Simulation summary

At the HSE06 hybrid DFT level, an O vacancy with added N near the interface of amorphous HfO2 on amorphous In3GaZn2O8 (0.0 Å into the amorphous HfO2 from interface 2) (remark: one site in one model; shallow levels aren't counted; a nearby site is lower; a lower state of another sort isn't counted; includes a wider rearrangement of the stack; a more oxidized form may be more stable) shows a stable charge state at the VBM of amorphous In3GaZn2O8 of 5 e.